{"compound": "Zr3As2Se2", "space_group": "R-3m", "method": "r2SCAN, for the best-conducting or the mean polarisation", "remark": "above a zero of ε1 at 1.48 eV that is too damped to count", "energy ħω_pl of the lowest plasma resonance (highest-conductivity or mean polarisation) [eV]": 19.03}
{"compound": "In₄SbTe₃", "space_group": "#221", "method": "r2SCAN+rVV10", "crystal density [g/cm3]": 6.90, "formation energy ΔE_cp relative to the most competing phases [meV/atom]": 46, "cohesion energy [eV per atom]": 2.94, "DOS(E_F) [per eV per atom]": 0.31}
{"compound": "HgGe₅Si₂SbAs", "space_group": "#5", "method": "Meep, on r2SCAN with the gap of HSE06", "wire-grid PER at 365 nm [dB]": 37.4, "wire grid polarizer transmission (365 nm) [%]": 61}
{"compound": "Li2LuYFe2H12", "space_group": "P3m1", "method": "DFT-HSE06", "calculated bandgap energy [eV]": 3.50}
{"compound": "Cu2Ti2GeO8", "space_group": "C2/m", "method": "r2SCAN+U", "frequency of the lowest-lying optic mode at the zone centre [cm^-1]": 88}
{"compound": "V₃NbO₁₀", "space_group": "#7", "method": "r2SCAN+U", "heat of formation [eV per atom]": -2.43}
{"compound": "SrNi2Ge", "space_group": "P63/mmc", "system": "(11-24) surface, no spin", "method": "DFT-r2SCAN", "E_vac − E_F [eV]": 3.28}
{"compound": "RuNbB₂", "space_group": "#26", "method": "DFT-PBEsol", "heat of formation [eV per atom]": -0.52}
{"compound": "ZnCu₂O₃", "space_group": "#119", "method": "r2SCAN+U", "crystal density [g/cm3]": 5.97, "formation energy ΔE_cp relative to the most competing phases [meV/atom]": 37}
{"compound": "SnInAgSe₄", "space_group": "#82", "method": "TASK", "calculated min. direct gap minus E_g (TASK mGGA) [eV]": 0.00}
{"compound": "(001) PF₃ surface", "space_group": "#62", "method": "r2SCAN+rVV10", "surface formation energy [J/m²]": 0.07}
{"compound": "Rb₂OHI", "space_group": "#99", "method": "r2SCAN+rVV10", "mean refractive index change per unit pressure [10⁻³ per GPa]": 31.88, "highest photoelastic stress coefficient [per TPa]": 8.50, "largest longitudinal-mode acousto-optic figure of merit [10⁻¹⁵ s³/kg]": 20.50, "maximum Brillouin figure of merit n⁷p²/(ρv) [10⁻⁹ m² s/kg]": 167.5}
{"compound": "LiCu2InS4", "space_group": "I-4", "method": "r2SCAN+rVV10", "remark": "the magnetic order is undecided", "maximum on-site magnetic moment [μ_B]": 0.16, "magnetization [T]": 0.05, "absolute spin polarisation at the Fermi level [%]": 7, "E(lowest non-FM order) − E(FM) [meV per magnetic atom]": 2}
{"compound": "MgZrSb2O8", "space_group": "Immm", "system": "temperature: 300, grain: 20", "method": "DFT-HSE06", "component of the lattice thermal conductivity tensor along c at room temperature (DFT-HSE06, BTE) [W m⁻¹ K⁻¹]": 26.62}
{"compound": "Ag₂LiSbO₄", "space_group": "#10", "system": "temperature: 300, grain: 50", "method": "Boltzmann equation in r2SCAN", "average κ_L at room temperature (BTE, r2SCAN) [W m⁻¹ K⁻¹]": 7.24, "lowest principal lattice thermal conductivity at room temperature from the phonon Boltzmann equation with r2SCAN force constants [W m⁻¹ K⁻¹]": 3.09, "anisotropy factor κ_lat(max)/κ_lat(min) at room temperature from the BTE with the r2SCAN meta-GGA": 3.91, "average frequency-normalised phonon linewidth at room temperature (Boltzmann transport, r2SCAN) [%]": 3.54, "off-diagonal share of the lattice thermal conductivity at room temperature from r2SCAN Boltzmann transport [%]": 3.29, "average lattice thermal conductivity at room temperature for a grain size of 50 nm (r2SCAN) [W m⁻¹ K⁻¹]": 4.1}
{"compound": "ordered ZnGe₀.₅Si₀.₅Sb₂", "space_group": "#82", "method": "DFT-HSE06", "calculated min. direct gap [eV]": 0.85, "calculated band gap with SOC [eV]": 0.54, "crystal density [g/cm3]": 5.31, "formation energy ΔE_cp relative to the most competing phases [meV/atom]": 35}